[PBEsol+DMFT] Al₄PtCoRu₂ (Cmmm, #65), Va(Ru)× defect, 32 atoms/cell: largest lasting moment of a d shell in the paramagnet = 0.384 μB, largest instantaneous moment of a d shell = 1.375 μB
[PBEsol+DMFT] RhMnAsO (P4/nmm, #129), Va(Mn)× defect, 32 atoms/cell: largest lasting moment of a d shell in the paramagnet = 4.662 μB, largest instantaneous moment of a d shell = 4.698 μB
[PBEsol+DMFT] GaNiTlF₆ (P312, #149): largest lasting moment of a d shell in the paramagnet = 1.934 μB, largest instantaneous moment of a d shell = 1.951 μB
[PBEsol+DMFT] IrTi₃O (Cmcm, #63), (110)-oriented surface, 5.7 Å thick layer: largest lasting moment of a d shell in the paramagnet = 0.222 μB, largest instantaneous moment of a d shell = 1.604 μB, mass enhancement of the quasiparticles = 1.260
[PBEsol+DMFT] V₂W₂S₅Te₃ (Pm, #6): largest lasting moment of a d shell in the paramagnet = 0.451 μB, largest instantaneous moment of a d shell = 1.885 μB, mass enhancement of the quasiparticles = 1.254
[PBEsol+DMFT] GaNi₃C (R-3m, #166): largest lasting moment of a d shell in the paramagnet = 0.058 μB, largest instantaneous moment of a d shell = 1.038 μB, mass enhancement of the quasiparticles = 1.226
[PBEsol+DMFT] Al₅Co₆Ta (Cmmm, #65): largest lasting moment of a d shell in the paramagnet = 0.275 μB, largest instantaneous moment of a d shell = 1.375 μB
[PBEsol+DMFT] RuW (Pmma, #51): largest lasting moment of a d shell in the paramagnet = 0.074 μB, largest instantaneous moment of a d shell = 1.523 μB, mass enhancement of the quasiparticles = 1.072
[PBEsol+DMFT] ilmenite-type TiZnO₃, Co(Zn) defect, sublattice concentration 1/8: largest lasting moment of a d shell in the paramagnet = 2.838 μB, largest instantaneous moment of a d shell = 2.871 μB
[PBEsol+DMFT] Ni₉Co₃Fe₄ (R-3m, #166), Mo(Fe) defect (next to 3 Co and 9 Ni), 25% Mo-doped: largest lasting moment of a d shell in the paramagnet = 2.616 μB, largest instantaneous moment of a d shell = 2.813 μB
[PBEsol+DMFT] Mn3GaVSe8 (R3m): largest lasting moment of a d shell in the paramagnet = 2.350 μB, largest instantaneous moment of a d shell = 2.799 μB
[PBEsol+DMFT] BiNi₂S (Pmma, #51): largest lasting moment of a d shell in the paramagnet = 0.062 μB, largest instantaneous moment of a d shell = 0.991 μB, mass enhancement of the quasiparticles = 1.234
[PBEsol+DMFT] CrIrGa2 (Fm-3m), Al substituting for Ga, 1 in 16: largest lasting moment of a d shell in the paramagnet = 3.161 μB, largest instantaneous moment of a d shell = 3.464 μB
[PBEsol+DMFT] FeGdSi (P4/nmm, #129), Va(Si)× defect, 24 atoms/cell: largest lasting moment of a d shell in the paramagnet = 0.896 μB, largest instantaneous moment of a d shell = 1.947 μB
[PBEsol+DMFT] AlMnSi (P4/nmm, #129), (001)-oriented surface, 22.8 Å thick layer: largest lasting moment of a d shell in the paramagnet = 1.489 μB, largest instantaneous moment of a d shell = 2.321 μB, mass enhancement of the quasiparticles = 3.095
[PBEsol+DMFT] YFePd6 (P4/mmm): largest lasting moment of a d shell in the paramagnet = 3.034 μB, largest instantaneous moment of a d shell = 3.135 μB
[PBEsol+DMFT] Ni₂Co (I4₁/amd, #141): largest lasting moment of a d shell in the paramagnet = 1.231 μB, largest instantaneous moment of a d shell = 1.738 μB, mass enhancement of the quasiparticles = 2.710
[PBEsol+DMFT] L12 Pt₃Fe, Sc(Pt) defect, 16.7% Sc-doped (remark: not the ground state): largest lasting moment of a d shell in the paramagnet = 2.702 μB, largest instantaneous moment of a d shell = 2.862 μB
[PBEsol+DMFT] NiMn₅ (P-62m, #189), (10-10)-oriented surface, 7.4 Å thick layer: largest lasting moment of a d shell in the paramagnet = 3.627 μB, largest instantaneous moment of a d shell = 3.761 μB
[PBEsol+DMFT] Ni4AuS8 (F-43m): largest lasting moment of a d shell in the paramagnet = 0.116 μB, largest instantaneous moment of a d shell = 1.126 μB
[PBEsol+DMFT] IrMnCrSi (F-43m, #216): largest lasting moment of a d shell in the paramagnet = 2.708 μB, largest instantaneous moment of a d shell = 3.042 μB
[PBEsol+DMFT] A15 PtNb₃: largest lasting moment of a d shell in the paramagnet = 0.136 μB, largest instantaneous moment of a d shell = 1.737 μB
[PBEsol+DMFT] MnRbO₂ (P-1, #2), S(O) defect (site 4 of 6), sublattice concentration 1/12 (remark: not the ground state): largest lasting moment of a d shell in the paramagnet = 3.916 μB, largest instantaneous moment of a d shell = 4.009 μB
[PBEsol+DMFT] cubic perovskite SrFeO3 (Pm-3m), Zn substituting for Fe, 1 in 8: largest lasting moment of a d shell in the paramagnet = 3.654 μB, largest instantaneous moment of a d shell = 3.829 μB